Simulation summary

We ran M06 on Ba6HfZr3O14 in Amm2 and found that its calculated band gap is 5.62 eV.

When VSn2PtSe8 in P3m1, no. 156 (-1.6% [0001] uniaxial strain) is calculated with rVV10, the volume is 24.0 Å³/atom.

When In2Ga3AlAs6 in P2, no. 3 is calculated with r2SCAN, the lattice constant a is 5.806 Å, the lattice constant b is 5.832 Å, the lattice constant c is 9.160 Å, the density is 5.166 g/cm³ and the mean distance to the nearest neighbour is 2.489 Å.

We ran HSE06 on Mg2Cd4Se2S3Te in Cm, no. 8 (shear strain of +1.8% between the [100] and [010] directions) and found that its calculated smallest direct gap is 1.818 eV, its energy relative to the unstrained cell is 0.545 meV/atom and its shear stress is 0.360 GPa.

We ran AM05 on CoAgAl2 in Fm-3m, no. 225 and found that its volume is 13.5 Å³/atom.

We ran MS2 on ordered Hf0.5Zr0.5NbGa in P4/mmm, no. 123 and found that its density of states within about 0.4 eV of the Fermi level is 0.762 states/eV per atom.

We ran r2SCAN+D3(BJ)-ATM+SOC on AgSb2F12 in P-1, no. 2 and found that its density of states within about 0.4 eV of the Fermi level is 0.212 states/eV per atom.

We ran SevenNet-0 (machine-learned potential) on NpAl3 in Pm-3m, no. 221 (+1.5% [110] uniaxial strain) (remark: not the ground state) and found that its energy relative to the unstrained cell is 0.821 meV/atom and its uniaxial stress, positive in tension is 0.883 GPa.

When Ga4B3N7 in R3, no. 146 is calculated with r2SCAN, the volume is 8.8 Å³/atom.

We ran MACE-MPA-0 (machine-learned potential) on NdAlSi2 in P-3m1, no. 164 and found that its volume is 20.7 Å³/atom.

We ran r2SCAN+SOC on BaBi2 in Fd-3m, no. 227 and found that its volume is 37.0 Å³/atom.

We ran PBE0 on Zn2GeTe4 in I-42m and found that its volume is 31.2 Å³/atom.